optB88-vdW predicts that a two-dimensional (2D) nanosheet of WSSe (space group P-3m1) (4-layer-thick film) has a VBM depth below vacuum of 5.3 eV. DFT (PBEsol) predicts that a (0001)-oriented hcp copper surface (t_film = 12.5 Å) has a D(E) averaged from about 0.2 eV below to about 0.2 eV above EF of 0.332 states/eV per atom. r2SCAN+rVV10 predicts that a two-dimensional (2D) nanosheet of Hf3S5Te (space group Cm) (2-layer-thick film) (remark: doubtful) has a CBM depth below vacuum of 5.0 eV. DFT (PBEsol) gives a (110)-oriented HfGeTe4 surface (space group Cmc2_1) (t_film = 3.8 Å) a CBM depth below vacuum of 3.9 eV. DFT (PBE) predicts that AlRbSiO4 (space group P6_3) has a length of lattice vector a of 5.336 Å and a c-axis lattice parameter of 8.905 Å. PET-OMAD-S (machine-learned potential) gives BaSbCl (space group Cc) an incompressibility of 26 GPa. DFT (PBEsol) predicts that a (010)-oriented γ-tellurium dioxide surface (space group P2_12_12_1) (t_film = 10.2 Å) has a CBM depth below vacuum of 3.0 eV. WC predicts that a (001)-cut slab of Al2Ti (thickness ~12 Å, Ge replacing the outermost Al atoms) has a work function φ of 3.9 eV. DFT (PBEsol) predicts that CoNiSi4 (space group C2/m) has a ΔEf of -0.6 eV/atom. LAK predicts that the (010) surface of LiBO2 (space group P21/c) (6.6 Å film) has a CBM depth below vacuum of 0.9 eV. r2SCAN+rVV10 gives Ge incorporated on the Sn sublattice (GeSn) (next to 7 La and 2 Sn) in Sn4La3 (space group P2_1/m) (1 out of 16) (remark: doubtful: it includes the strain energy of another functional's geometry) a substitutional energy of 0.1 eV. HSE06@PBE gives a (11-20)-cut slab of Cd2PCl (thickness ≈ 9 Å, indices referred to the ordered cell, Bi substituted for the outermost P) a CBM depth below vacuum of 3.8 eV. DFT (PBE) predicts that a two-dimensional (2D) nanosheet of Zr2Hf2Se3S5 has a CBM depth below vacuum of 5.2 eV. DFT (PBE) predicts that a (110)-oriented HgCs2O2 surface (space group I4/mmm) (t_film = 12.8 Å) has a VBM depth below vacuum of 3.6 eV. DFT-LDA predicts that a (010)-oriented monoclinic zirconia surface (space group P2_1/c) (t_film = 5.2 Å) has a CBM depth below vacuum of 1.9 eV. When ZrO2 (phase not stated) is measured, the electron affinity is 2.07 eV. HSE06@PBE predicts that a (10-10)-oriented wurtzite aluminum nitride surface (space group P6_3mc) (t_film = 5.4 Å) has a calculated E_gap of 3.8 eV. In experiments on bulk AlN (wurtzite, P63mc), the band gap is 6.2 eV (298 K).